## PtSSi (Pbca, orthorhombic)
r2SCAN+rVV10 results
largest principal value of the r2SCAN BTE lattice thermal conductivity tensor at 300 K: 39.71 W/m-K

## MgHfTeO6 (P312), temperature: 300
r²SCAN results
largest principal value of the r2SCAN BTE lattice thermal conductivity tensor at 300 K: 19.34 W/m-K
Tr(κL)/3 of the isotopically pure material at 300 K (BTE, r2SCAN functional): 16.68 W/m-K
4ph scattering rate Γ_4ph normalised by the total rate for heat-carrying modes at 300 K (BTE with r2SCAN force constants): 2.5 %
mean free path above which phonons carry half of the heat at 300 K (Boltzmann transport, r²SCAN): 87.9 nm
r2SCAN-BTE κl ∥ a at 300 K: 14.96 W/m-K
BTE-calculated b-direction phonon thermal conductivity κph at 300 K in r2SCAN: 14.96 W/m-K

## MoN₄WZn (R3m, rhombohedral), temperature: 300
r²SCAN results
largest principal value of the r2SCAN BTE lattice thermal conductivity tensor at 300 K: 25.69 W/m-K
Tr(κL)/3 of the isotopically pure material at 300 K (BTE, r2SCAN functional): 20.87 W/m-K
4ph scattering rate Γ_4ph normalised by the total rate for heat-carrying modes at 300 K (BTE with r2SCAN force constants): 18.0 %
mean free path above which phonons carry half of the heat at 300 K (Boltzmann transport, r²SCAN): 26.7 nm
r2SCAN-BTE κl ∥ a at 300 K: 25.69 W/m-K
BTE-calculated b-direction phonon thermal conductivity κph at 300 K in r2SCAN: 25.69 W/m-K

## GaGeN₃Zn (Pna2₁, orthorhombic)
r²SCAN results
largest principal value of the r2SCAN BTE lattice thermal conductivity tensor at 300 K: 78.03 W/m-K